| compound | symmetry | case | method | remark | result |
|---|---|---|---|---|---|
| scheelite-type VScO₄ | - | +0.75% equibiaxial strain in (001) | r2SCAN+D3(BJ) | - | static relative permittivity 22.1 |
| Cu₈Ir | No. 139 | uniaxial strain ∥ [110]: +1.5%, transverse dimensions constant | r²SCAN | - | density of states within about 0.2 eV of the Fermi energy 0.440 states/eV per atom; strain energy 1.836 meV/atom; tension-positive uniaxial stress 3.151 GPa |
| Fe₆TiTa₃Sc₂ | No. 107 | - | PET-OMat-S (machine-learned potential) | - | average volume per atom 14.3 A^3/atom |
| Rb2AgRhH6 | P-3m1 | -3% biaxial strain in the (0001) plane | HSE12s | - | calculated bandgap 3.47 eV |
| Sn₂Sb₂Te₅ | No. 164 | - | r2SCAN+rVV10 | - | average volume per atom 32.3 A^3/atom |
| AuScBaTe₃ | No. 11 | - | PBEsol | doubtful | c lattice constant 10.04 Å |
| Cr₄La₂SiGe₃C₂ | No. 107 | - | LDA+SOC | doubtful: it includes the strain energy of another functional's geometry | alloy formation enthalpy from the P4/mmm parent compounds LaCr₂Si₂C and LaCr₂Ge₂C 12.86 meV/atom |
| Ti2PtAl3 | R-3m | - | PBEsol | - | ΔE_f -0.66 eV atom⁻¹ |